DFT results

formula	symmetry	theory	remark	ω_max(Γ) [cm⁻¹]
CsNaOsO4	No. 82	r²SCAN	without LO-TO splitting	899